We ran r2SCAN ΔSCF on an O atom (neighbours Ga at 1.82 Å (which has 4 O), In at 2.04 Å (5 O), In at 2.26 Å (4 O); 3.21 Å from the defect) at an O vacancy (charge 0; the missing O was bonded to 2 In and 1 Ga; nearest metals In at 1.9 Å, In at 2.0 Å, Ga at 2.9 Å, Zn at 3.9 Å and Zn at 4.0 Å) in underdense amorphous InGaZnO4 of density 5.53 g/cm³ (remark: not checked against measurements; a learned potential made the glass) and found that its core-level O 1s binding-energy shift (relative to its element's mean in the defect-free film) is -0.61 eV.